{"compound": "La2NiPdGe2", "space_group": "P-6m2", "method": "r²SCAN", "permittivity at 633 nm (ε1)": -2.6, "permittivity at 633 nm (ε2)": 9.1}
{"compound": "V₃B₄ (vanadium boride)", "space_group": "Immm", "method": "r²SCAN", "resistivity times mean free path along worst axis [×10⁻¹⁶ Ω m²]": 10.8}
{"compound": "Nb₂MnSi₂ (niobium manganese silicide)", "space_group": "C2/m", "method": "r²SCAN", "nearest neighbours (Mn–Si) [Å]": 2.27, "nearest neighbours (Si–Si) [Å]": 2.33, "nearest neighbours (Nb–Si) [Å]": 2.58}
{"compound": "Y₃PdIn₂Al₃ intermetallic", "space_group": "P-62m", "method": "r²SCAN", "shear modulus [GPa]": 58.1, "Young's modulus [GPa]": 142, "Poisson ratio": 0.22, "density [g/cm³]": 5.76, "hydrostatic bulk modulus [GPa]": 83.7, "universal anisotropy index": 0.30}